{"formula": "clean (0001) surface of ruthenium", "case": "Br atom (bonded to Si, and to Ru of the surface; one of 3 alike) of intact adsorbed SiBr4, surface concentration Γ = 0.99 nm⁻²", "xc": "r²SCAN ΔSCF on r²SCAN+rVV10 geometries", "remark": "its lab check passed, but had no case like this; at best metastable, as a reacted form is lower", "E_B(Br 3d5/2) (E_F = 0, calibrated to one experimental line) [eV]": 70.18}
{"formula": "hydroxylated (001) surface of anatase TiO₂ with 4.7 terminal OH groups per nm²", "case": "Br atom (no bond to the surface; accepting 2 H bonds from O) of reacted HBr (split into Br (with no bond to the surface) and H (on O)), surface concentration Γ = 0.78 nm⁻²", "xc": "HSE06 ΔSCF on r²SCAN+rVV10 geometries", "remark": "its lab check passed, but had no case like this; the real surface's full reconstruction is left out; other products may be lower", "E_B(Br 3d5/2) (adsorbate-free surface E_vac = 0, calibrated to one experimental line) [eV]": 72.78}
{"formula": "O-covered Ir(111) (0.25 ML, fcc sites, 2×2)", "case": "Br atom (bonded to Ir of the surface) of adsorbed atomic Br, surface concentration Γ = 0.98 nm⁻²", "xc": "r²SCAN ΔSCF on r²SCAN+rVV10 geometries", "E_B(Br 3d5/2) (E_F = 0, calibrated to one experimental line) [eV]": 67.33}
{"formula": "amorphous HfO₂ with 6.7 OH groups/nm²", "case": "Br atom (bonded to Si; accepting an H bond from O; one of 3 alike) of intact adsorbed SiBr4, surface concentration Γ = 0.84 nm⁻²", "xc": "r²SCAN ΔSCF on r²SCAN+rVV10 geometries", "remark": "its lab check passed, but had no case like this; one small patch, and a learned potential made the glass; at best metastable, as a reacted form is lower", "E_B(Br 3d5/2) (adsorbate-free surface E_vac = 0, calibrated to one experimental line) [eV]": 73.01}